DFT-PBEsol gives the Σ9 (552)/(-1-12)[1-10] asymmetric tilt grain boundary in fcc Cu (remark: the same calculation in r2SCAN missed its lab check; may depend on the cell's size) a grain boundary energy of 0.861 J/m².

RPBE predicts that the Σ3 [1-10] asymmetric tilt grain boundary with boundary planes (110) and (114) in bcc Mo (remark: the same calculation in r2SCAN missed its lab check) has a grain boundary energy of 1.528 J/m².

RPBE predicts that the Σ19 (532)[-111] symmetric tilt grain boundary in bcc W (remark: the same calculation in r2SCAN missed its lab check) has a grain boundary energy of 2.046 J/m².

DFT-PBEsol gives the Σ67 [1-10](337) STGB in fcc Ir (remark: the same calculation in r2SCAN missed its lab check) a grain boundary energy of 1.526 J/m².

RPBE gives the asymmetric 48.9° grain boundary (1 -4 0)/(-10 -2 7) (Σ51) in CsCl-type RuAl (remark: not checked against measurements) a grain boundary energy of 1.6 J/m².